| Compound | Case | Theory | Remark | Mean ICOHP of the intact Rh–Rh back bonds before modification, for surface Rh bonded to 4 H of the added atoms [eV] | ⟨ICOHP⟩ of intact Rh–Rh backbonds, after modification, surface Rh with 4 added H [eV] |
|---|---|---|---|---|---|
| initially bare Rh(100), after adsorbing 27.9 H per nm² | 1.15 nm² cell | r²SCAN+rVV10 | from a provisional projection; its electronic state is in doubt; r2SCAN+rVV10's magnetism here may be an artefact | -1.33 | -1.05 |